Computed values

Q: What does rSCAN give for monoclinic wolframite NbScO4?
A: The electron effective mass is 1.68 m0.

Task: estimate the DFT (LDA) result for NbTa3O10 in Pm, No. 6.
Answer: electron effective mass 0.54 m0

Q: What does DFT-PBEsol give for VTaO5 in Pnma, No. 62 ((001)-plane biaxial strain: -1.2%)?
A: The electron effective mass is 0.70 m0.

Task: estimate the DFT-PBE result for monoclinic HfO2 in P2_1/c, No. 14 (+1.5% biaxial (001) strain at constant perpendicular cell length).
Answer: electron effective mass 1.36 m0

Q: What does DFT-PBE give for ZrGe4SiN8 in C2/m, No. 12?
A: The electron effective mass is 0.19 m0.

Task: estimate the rSCAN result for AlIn2GaAs4 in P-42m.
Answer: electron effective mass 0.05 m0

Task: estimate the DFT (LDA) result for AlGaIn2O6 in Cm, No. 8 ((001)-plane biaxial strain: +2%).
Answer: electron effective mass 0.23 m0

Q: What does DFT (LDA) give for InScN2 in Pmn2_1, No. 31 (under uniaxial strain of +1.6% in the [001] direction)?
A: The electron effective mass is 0.36 m0.

Task: estimate the PBEsol+D3(BJ) result for MgKAs in P4/nmm, No. 129 (same cell size and shape as KMgSb).
Answer: electron effective mass 0.12 m0

Task: estimate the PBE+D3(BJ) result for a sheet of In8Te2Se5S (-3% uniaxial strain in its plane, at right angles to a shortest lattice vector).
Answer: electron effective mass 0.19 m0

Task: estimate the DFT-PBE result for ZrMg4N4 in P-43m, No. 215 ((001)-plane biaxial strain: +1%).
Answer: electron effective mass 0.38 m0

Task: estimate the DFT-PBE result for AlGa2InO6 in Cm, No. 8 (under 6 GPa).
Answer: electron effective mass 0.24 m0

Q: What does rSCAN give for GeSi7 in Amm2 (remark: doubtful)?
A: The electron effective mass is 0.33 m0.

Task: estimate the GFN1-xTB (tight binding) result for GeSi5N8 in I-4, No. 82 (under uniaxial strain of +1.5% in the [110] direction).
Answer: electron effective mass 0.93 m0

Task: estimate the WC result for Pb5CdTe6 in C2/m (remark: doubtful: the gap is so narrow that the bands may be inverted).
Answer: electron effective mass 0.17 m0

Q: What does rSCAN give for HfGa4GeSi2O14 in Cm, No. 8?
A: The electron effective mass is 0.38 m0.